According to r²SCAN+rVV10, Fm-3m Pt(100) on F-43m GaSb(100) (remark: this method failed a lab check: work of separation) has an interfacial work of separation of 3.67 J/m².